silicon-I, chromium at an interstitial site adjacent to a substitutional germanium atom, charge +1, spin 5/2, about C2v symmetry, nucleus: Si with 4 Si at 2.35 to 2.36 Å, 4.53 Å from the atom with the most spin, mean of 4 alike by r2SCAN on HSE06 geometries (remark: the isotropic part lacks core polarization) => ²⁹Si Fermi contact term -2.88 MHz, anisotropic ²⁹Si hyperfine constant b (A∥ = a + 2b) -0.19 MHz
4H-silicon carbide (space group P63mc, hexagonal), nitrogen at an interstitial site adjacent to a fluorine-for-carbon substitution, 4H polytype, charge +1, spin 1/2, on the hexagonal site of C, about Cs symmetry, nucleus: Si with 3 C at 1.85 to 1.89 Å and 1 N at 1.86 Å, 1.86 Å from the atom with the most spin, mean of 2 alike by PBEsol on HSE06 geometries (remark: a lower, rearranged state exists; the isotropic part lacks core polarization) => ²⁹Si Fermi contact term -2.46 MHz, anisotropic ²⁹Si hyperfine constant b (A∥ = a + 2b) -0.92 MHz